Computed values

PtRh2W3 in P4/mmm
functional: GGA-PBEsol
remark: doubtful
Drude plasma energy (along c): 4.511 eV

SrPdCuZn in R3m
functional: GGA-PBEsol
remark: doubtful
Drude plasma energy (along c): 3.513 eV
resistivity times mean free path, ρλ (along c): 22.94 10⁻¹⁶ Ω m²

Rh3Ti2Y in P4/mmm
functional: GGA-PBEsol
remark: doubtful: two programs disagree under PBEsol
Drude plasma energy (along c): 2.175 eV

SnLa2N in R-3m, fixed Y2SnN cell
functional: r²SCAN
remark: doubtful
Drude plasma energy (along c): 2.393 eV
resistivity times mean free path, ρλ (along c): 33.75 10⁻¹⁶ Ω m²